Calculated properties

compound  system  theory  remark  result
α-cristobalite SiO₂(101) terminated by 4.9 non-geminal single silanol groups per nm²  reaction O-SiMe2(NMe2)* + NH2 → O-SiMe2(NMeCH2)* + NH3 (hydrogen abstraction by a radical; following O-H* + SiMe2(NMe2)2 → O-SiMe2(NMe2)* + HNMe2; the grafted Si is bonded to one O of the surface), periodic surface cell, 1.63 nm²  ωB97M-V//r²SCAN+rVV10  not checked against measurements; depends on whether the radical takes a hydrogen bond  activation barrier (from the adsorbed state) 0.30 eV; transition-state energy (relative to the separated reactants) 0.23 eV; reverse barrier (from the adsorbed products) 1.01 eV; overall barrier (largest rise from any state to a later one, desorption included) 0.30 eV
InP(001) 2×2 surface under H coverage  reaction SiH4(g) + H* → SiH3* + H2(g) (exchange with a surface group; the molecule's H atom bonds to the surface group's H atom, and the rest of the molecule stays on the surface) at a surface P atom, each dimer carrying one hydrogen atom, supercell area 1.39 nm²  ωB97M-V//r²SCAN+rVV10  not checked against measurements  activation barrier (from the adsorbed state) 2.08 eV; transition-state energy (relative to the separated reactants) 1.71 eV; reverse barrier (from the adsorbed products) 1.28 eV; overall barrier (largest rise from any state to a later one, desorption included) 2.08 eV
amorphous HfO2 with 6.7 OH per nm²  reaction O-H* + Ru(PhEt)(Et-chd) → O-Ru(Et-chd)(PhEt·H)* (Ru(PhEt)(Et-chd) = (1-ethyl-1,4-cyclohexadiene)(ethylbenzene)ruthenium), 1.19 nm² cell  rev-vdW-DF2//r²SCAN+rVV10  r2SCAN+rVV10 missed its lab check on barriers; a lower path may exist; crowded by its periodic images; one patch of a glass that a learned potential made  activation barrier (from the adsorbed state) 1.98 eV; transition-state energy (relative to the separated reactants) 0.83 eV
clean Mo(110)  reaction CH3S* → CH3* + S* at a full inhibitor layer of methanethiol (bound by MeSH → CH3S* + ½ H2; 7.8 per nm²), simulation cell cross-section 1.54 nm²  rev-vdW-DF2//r²SCAN+rVV10  r2SCAN+rVV10 missed its lab check on layers' densities and losses  activation barrier 0.63 eV
amorphous MgAl2O4  reaction Al-O + H2O → Al-OH + H-O of one molecule with one Al-O bond, at one 1.91 Å bond picked as typical, with the attacked Al bonded to 6 O, and the leaving O to 3 Al and 1 Mg at angles of 91°, 95° and 166° to the bond  r²SCAN on r²SCAN+rVV10 geometries  barely checked against measurements; a learned potential made the glass; other bonds change too; probably about 0.2 eV too low, to judge by coupled cluster on molecules; the search is unsure in glasses with a metal; includes the molecule's move from another atom, where it may react more easily  activation barrier (from the molecule's lowest state beside the bond) 2.69 eV
Cl-terminated Si(100)-(2×1) (one Cl per dimer atom)  etch step (*Si)2(*SiCl)CCl + HCl(g) → (*Si)(*SiCl)CHCl + *SiCl (HCl breaking the C-Si back bond; C in place of the reacting Si atom), supercell cross-section 1.18 nm²  rev-vdW-DF2//r²SCAN+rVV10  r2SCAN+rVV10 missed its lab check on barriers; a higher saddle may lie on the way  activation barrier (from the adsorbed state) 1.80 eV; transition-state energy (relative to the separated reactants) 1.64 eV; reverse barrier 1.80 eV; overall barrier (largest rise from any state to a later one) 1.80 eV
clean surface of amorphous InGaZnO₄  etch step HF(g) → F (on 1 In and 1 Zn) + H (on 1 O) (HF splitting its H-F bond, starting over In and O), 1.16 nm^2 surface supercell  r²SCAN+rVV10  not checked against measurements; no saddle was found; one patch of a glass that a learned potential made; the barrier from the intact adsorbed state is unknown  activation barrier (from the start of the path) 0.00 eV
amorphous Al₂O₃ surface bearing 7.2 OH groups per nm²  reaction C2H5S2* + H* → ethanedithiol at a full inhibitor layer of 1,2-ethanedithiol (bound by ethanedithiol + OH* → C2H5S2* + H2O; 2.7 per nm²), simulation cell cross-section 1.11 nm²  r²SCAN+rVV10  this method missed its lab check on layers' densities and losses; one patch of a glass that a learned potential made; the reference surface relaxed to a lower form; the slab has a lower form  activation barrier 0.33 eV; reaction energy (to the adsorbed products) 0.07 eV; reaction energy (to the separated products) 1.18 eV; desorption energy of the gaseous product 1.11 eV